Computed values

At the hybrid DFT (HSE06) level, a (110)-oriented Sr2PdAg surface in P4/mmm, no. 123 (5.3 Å thin film) shows a theoretical bandgap of 0.00 eV.
According to DFT-LDA, Sn2Ge3 in Cm has an average DOS within approximately ±0.4 eV of the Fermi level of 0.066 states/eV per atom.
According to OFR2, a (0001)-oriented Mg6In8Ga surface in R-3, no. 148 (12.2 Å thin film) (remark: doubtful) has an average DOS within approximately ±0.2 eV of the Fermi level of 0.355 states/eV per atom.
According to DFT (PBEsol), Cs2OsO2Cl4 in I4/mmm, no. 139 has an atomic volume of 28.2 Å³/atom.